Simulation summary

1. amorphous InZnO_x (In/Zn = 1/2), O atom (bonded to 2 In and 2 Zn; 3.70 Å from the defect) at interstitial H (charge +1; as a hydroxyl; nearest metals Zn at 2.4 Å, Zn at 2.4 Å, Zn at 2.5 Å, Zn at 2.6 Å and In at 2.8 Å): HSE06 on r2SCAN geometries (remark: such values missed their lab check; a learned potential made the glass) ¹⁷O NMR quadrupolar coupling parameter C_Q -3.44 MHz
2. amorphous InZnO_x (In/Zn = 1/5), O atom (neighbours Zn at 1.91 Å (which has 3 O), Zn at 2.07 Å (4 O), Zn at 2.14 Å (4 O), In at 2.14 Å (5 O); 2.35 Å from the defect) at an O vacancy (charge +2; the missing O was bonded to 1 In and 3 Zn; nearest metals Zn at 1.7 Å, Zn at 1.9 Å, Zn at 2.5 Å, In at 2.7 Å and Zn at 3.3 Å): DFT (r2SCAN) (remark: such values missed their lab check; a learned potential made the glass; includes a lasting rearrangement of the glass) ¹⁷O NMR quadrupolar coupling parameter C_Q -3.21 MHz, electric-field-gradient (EFG) asymmetry η 0.62
3. amorphous GaZnO_x (Ga/Zn = 1/2), O atom (bonded to 1 Ga and 2 Zn; 2.14 Å from the defect) at an O vacancy with one H 4.0 Å away (charge -1; as H on metal; the missing O was bonded to 1 Ga and 2 Zn; the metals nearest to the vacant site are Zn at 1.4 Å, Zn at 1.7 Å, Ga at 2.1 Å, Ga at 3.1 Å and Zn at 3.2 Å): LAK on r2SCAN geometries (remark: such values missed their lab check; a learned potential made the glass; metals trap two of the electrons, and in HSE06 such forms are almost never as stable as charge +1) ¹⁷O NMR quadrupolar coupling parameter C_Q 5.00 MHz
4. amorphous phase of In-Ga-Zn-O with 2:3:1 cation stoichiometry, O atom (bonded to 3 In; 3.25 Å from the defect) at an O vacancy (charge 0; the missing O was bonded to 2 In and 2 Ga; nearest metals In at 1.9 Å, Ga at 1.9 Å, Ga at 2.4 Å, In at 2.4 Å and In at 3.6 Å): LAK on r2SCAN geometries (remark: such values missed their lab check; a learned potential made the glass) ¹⁷O NMR quadrupolar coupling parameter C_Q 5.05 MHz
5. amorphous GaZnO_x (Ga/Zn = 1/5), O atom (bonded to 4 Zn; 2.93 Å from the defect) at an O vacancy with one H 2.8 Å away (charge -1; as H on metal; the missing O was bonded to 1 Ga and 2 Zn; the metals nearest to the vacant site are Zn at 1.5 Å, Ga at 1.6 Å, Zn at 1.9 Å, Zn at 3.2 Å and Zn at 3.5 Å): HSE06 on r2SCAN geometries (remark: such values missed their lab check; a learned potential made the glass; metals trap two of the electrons, and in HSE06 such forms are almost never as stable as charge +1) ¹⁷O NMR quadrupolar coupling parameter C_Q -0.91 MHz
6. amorphous phase of In-Ga-Zn-O with 3:1:1 cation stoichiometry, O atom (bonded to 1 In, 1 Ga and 2 Zn; 2.82 Å from the defect) at an O vacancy holding two H (charge 0; as two H on metals; the missing O was bonded to 2 In and 1 Ga; nearest metals In at 1.8 Å, Ga at 2.0 Å, In at 2.9 Å, Zn at 3.1 Å and In at 3.3 Å): DFT (r2SCAN) (remark: such values missed their lab check; a learned potential made the glass; includes a lasting rearrangement of the glass) ¹⁷O NMR quadrupolar coupling parameter C_Q 2.83 MHz, electric-field-gradient (EFG) asymmetry η 0.76
7. amorphous phase of In-Ga-Zn-O with 1:4:1 cation stoichiometry, O atom (bonded to 2 In and 1 Ga; to 2 In, 1 Ga and 1 Zn without the defect; 2.88 Å from the defect) at interstitial H (charge -1; as a hydroxyl; nearest metals Ga at 2.5 Å, Ga at 2.5 Å, Ga at 2.7 Å, Ga at 2.9 Å and Zn at 2.9 Å): DFT (r2SCAN) (remark: such values missed their lab check; a learned potential made the glass; metals trap two of the electrons, and in HSE06 such forms are almost never as stable as charge +1; includes a lasting rearrangement of the glass) ¹⁷O NMR quadrupolar coupling parameter C_Q 4.91 MHz, electric-field-gradient (EFG) asymmetry η 0.34
8. amorphous In-Ga oxide (In:Ga = 1:5), O atom (bonded to 3 Ga; 2.97 Å from the defect) at an O vacancy (charge 0; the missing O was bonded to 3 Ga; nearest metals Ga at 1.5 Å, Ga at 1.6 Å, Ga at 2.1 Å, Ga at 3.3 Å and Ga at 3.4 Å): LAK on r2SCAN geometries (remark: such values missed their lab check; a learned potential made the glass) ¹⁷O NMR quadrupolar coupling parameter C_Q 5.19 MHz
9. amorphous phase of In-Ga-Zn-O with 1:3:2 cation stoichiometry, O atom (bonded to 1 In, 1 Ga and 2 Zn; 3.88 Å from the defect) at interstitial H (charge +1; as a hydroxyl; nearest metals Ga at 2.3 Å, Zn at 2.4 Å, Zn at 2.5 Å, Zn at 2.7 Å and Ga at 2.9 Å): DFT (r2SCAN) (remark: such values missed their lab check; a learned potential made the glass; includes a lasting rearrangement of the glass) ¹⁷O NMR quadrupolar coupling parameter C_Q -2.82 MHz, electric-field-gradient (EFG) asymmetry η 0.43
10. amorphous In-Zn oxide (In:Zn = 5:1), O atom (bonded to 3 In at 2.07 to 2.11 Å), defect-free, quenched sample 6: LAK on r2SCAN geometries (remark: such values missed their lab check; a learned potential made the glass) ¹⁷O NMR quadrupolar coupling parameter C_Q 5.55 MHz
11. amorphous phase of In-Ga-Zn-O with 1:2:1 cation stoichiometry, O atom (bonded to 2 Ga and 1 Zn; 2.45 Å from the defect) at an O vacancy holding two H (charge 0; as two H on metals; the missing O was bonded to 2 Ga and 1 Zn; nearest metals Zn at 1.7 Å, Ga at 1.9 Å, Ga at 2.1 Å, Ga at 3.1 Å and Zn at 3.3 Å): LAK on r2SCAN geometries (remark: such values missed their lab check; a learned potential made the glass) ¹⁷O NMR quadrupolar coupling parameter C_Q -4.56 MHz
12. amorphous InZnO_x (In/Zn = 1/3), O atom (bonded to 1 In and 3 Zn; 3.69 Å from the defect) at interstitial H (charge +1; as a hydroxyl; nearest metals Zn at 2.4 Å, Zn at 2.4 Å, Zn at 2.5 Å, Zn at 2.5 Å and In at 3.0 Å): LAK on r2SCAN geometries (remark: such values missed their lab check; a learned potential made the glass; includes a lasting rearrangement of the glass) ¹⁷O NMR quadrupolar coupling parameter C_Q 1.03 MHz
13. amorphous InGaO_x (In/Ga = 1/1), O atom (bonded to 3 In and 1 Ga at 1.89 to 2.30 Å), quenched sample no. 5, free of defects: LAK on r2SCAN geometries (remark: such values missed their lab check; a learned potential made the glass) ¹⁷O NMR quadrupolar coupling parameter C_Q 2.27 MHz
14. amorphous GaZnO_x (Ga/Zn = 5/1), O atom (neighbours Ga at 1.89 Å (which has 4 O), Ga at 1.93 Å (4 O), Ga at 2.07 Å (4 O); 3.15 Å from the defect) at an O vacancy (charge +2; the missing O was bonded to 2 Ga and 2 Zn; nearest metals Ga at 2.2 Å, Ga at 2.4 Å, Zn at 2.5 Å, Zn at 2.8 Å and Ga at 3.4 Å): HSE06 on r2SCAN geometries (remark: such values missed their lab check; a learned potential made the glass) ¹⁷O NMR quadrupolar coupling parameter C_Q 6.21 MHz, electric-field-gradient (EFG) asymmetry η 0.43
15. amorphous phase of In-Ga-Zn-O with 3:1:2 cation stoichiometry, O atom (bonded to 2 In and 1 Ga; to 3 In and 1 Ga without the defect; 1.62 Å from the defect) at interstitial H (charge +1; as a hydroxyl; nearest metals In at 2.5 Å, Ga at 2.5 Å, In at 2.6 Å, In at 2.7 Å and Zn at 2.8 Å): DFT (r2SCAN) (remark: such values missed their lab check; a learned potential made the glass) ¹⁷O NMR quadrupolar coupling parameter C_Q 2.66 MHz, electric-field-gradient (EFG) asymmetry η 0.53
16. amorphous InGaO_x (In/Ga = 3/1), O atom (bonded to 3 In and 1 Ga; 3.26 Å from the defect) at interstitial H (charge +1; as a hydroxyl; nearest metals In at 2.4 Å, In at 2.6 Å, In at 2.6 Å, In at 2.8 Å and In at 2.9 Å): HSE06 on r2SCAN geometries (remark: such values missed their lab check; a learned potential made the glass) ¹⁷O NMR quadrupolar coupling parameter C_Q -2.57 MHz